Computed values

Task: estimate the DFT (PBEsol) result for monoclinic BeTlBr₃(001) (No. 12) (10.8 Å thick layer).
Answer: conduction band minimum below the vacuum level 3.0 eV

Task: estimate the DFT-LDA result for trigonal TlCdAsBr₆(11-20) (No. 149) (13.9 Å thick layer).
Answer: conduction band minimum below the vacuum level 4.2 eV